First-principles data

| compound | space group | functional | bulk modulus [GPa] |
|---|---|---|---|
| Ag3Au5 | Amm2 | HSE06 | 122 |